DFT results

With PBEsol ΔSCF on r²SCAN+rVV10 geometries, we obtain for a surface Ru atom (bonded to H and 12 Ru; 2.1 Å below the adsorbate-free surface's top heavy atom; one of 3 alike) beside intact adsorbed SiH3(NMe2) on Ru(0001) fully covered with fcc-site H (surface coverage 0.99 nm⁻²) (remark: its lab check passed, but had no case like this) a core-level Ru 3d5/2 binding energy (from the Fermi level, calibrated to one measured line) of 280.04 eV and a core-level Ru 3d5/2 binding-energy shift (relative to the substrate's own line) of 0.05 eV.